First-principles data

1. (100)-oriented O4TiV surface in P-42_1m, tetragonal, 9.1 Å thick layer: PBEsol (remark: doubtful) work function 5.60 eV
2. zirconium (Zr), film with its surfaces parallel to the (10-11) planes, ca. 10 Å thick, outermost zirconium exchanged for hafnium: PBE work function 3.90 eV
3. (11-20)-oriented CoCu surface in P-6m2, hexagonal, 5.0 Å thick layer: PBE work function 4.42 eV
4. (001)-oriented B4Co2Mo surface in Immm, orthorhombic, 12.4 Å thick layer: r²SCAN work function 5.07 eV
5. MoReS4 in Pm, monoclinic, nanosheet, 2L: LDA work function 4.66 eV
6. Ag3Sn, film with its surfaces parallel to the (100) planes, ca. 7 Å thick, outermost silver exchanged for copper: r²SCAN+SOC work function 4.50 eV
7. titanium monosilicide (TiSi), film with its surfaces parallel to the (100) planes, ca. 11 Å thick, outermost titanium exchanged for zirconium: r²SCAN work function 3.38 eV
8. (001)-oriented Co2Si-type dinickel germanide surface, 3.6 Å thick layer: PBE work function 4.48 eV
9. (110)-oriented CrN2Ti surface in P4/mmm, tetragonal, 6.2 Å thick layer: r²SCAN work function 3.36 eV
10. (100)-oriented GePdPtSi surface in Pmn2_1, orthorhombic, 7.2 Å thick layer: PBEsol work function 4.75 eV
11. silver indium selenide (AgInSe2) in P4/nmm, tetragonal, (100) surface, 5.9 Å thick layer: r²SCAN work function 4.88 eV
12. AsBrCd2 in R3m, rhombohedral, nanosheet, 1L: LDA (remark: doubtful) work function 4.85 eV
13. indium bismuthide (InBi) in P4/nmm, tetragonal, (001) surface, 14.6 Å thick layer: PBEsol work function 4.37 eV
14. (001)-oriented HfSi6Ta2 surface in C222, orthorhombic, 13.3 Å thick layer: PBEsol work function 4.23 eV
15. (10-10)-oriented N3NbTa2 surface in P-62m, hexagonal, 9.0 Å thick layer: PBEsol work function 4.70 eV
16. Sn3SeTe2 in P-3m1, (10-10) surface, 3.8 Å film: PBEsol work function 4.37 eV
17. (110)-oriented CoHfIrSi2 surface in Cmme, orthorhombic, 4.8 Å thick layer: PBEsol work function 4.74 eV
18. AlAu2, film with its surfaces parallel to the (110) planes, ca. 9 Å thick, outermost aluminum exchanged for zinc: PBE work function 4.79 eV
19. (110)-oriented GeSiW surface in I4mm, tetragonal, 11.5 Å thick layer: optB86b-vdW work function 4.52 eV
20. BaSi, (100) film, about 7 Å thick: vdW-DF-cx work function 2.00 eV
21. PtGa, (110) film, about 10 Å thick, with Mg for the outermost Ga: PBEsol work function 3.76 eV
22. (11-20)-oriented Bi2Tl surface in P6/mmm, hexagonal, 5.8 Å thick layer: r²SCAN work function 3.75 eV
23. (10-10)-oriented LiMg2 surface in P-3m1, trigonal, 5.5 Å thick layer: PBEsol work function 3.62 eV
24. (010)-oriented NbW3 surface in Cmmm, orthorhombic, 4.5 Å thick layer: PBEsol work function 4.64 eV
25. (110)-oriented Al4Ni3Pt surface in P4/mmm, tetragonal, 10.2 Å thick layer: PBEsol work function 4.84 eV
26. (001)-oriented Ru2Ti surface in I4_1/amd, tetragonal, 17.6 Å thick layer: PBEsol work function 4.69 eV
27. (100)-oriented AgAu3Pd2 surface in C2/m, monoclinic, 9.3 Å thick layer: LDA (remark: doubtful) work function 5.56 eV
28. PdNb2S6 in C2/m, sheet, 1 layer: PBE+D3(BJ) work function 5.55 eV
29. MoS2Se2Ta, nanosheet: r²SCAN+rVV10 (remark: doubtful) work function 5.77 eV
30. (110)-oriented Al2MnNi surface in P4/mmm, tetragonal, 3.9 Å thick layer: rev-vdW-DF2 work function 4.68 eV
31. (11-20)-oriented LiPd surface in P-6m2, hexagonal, 5.5 Å thick layer: PBE work function 3.64 eV
32. (100)-oriented NiPdSi2 surface in Pmn2_1, orthorhombic, 6.8 Å thick layer: PBE work function 4.64 eV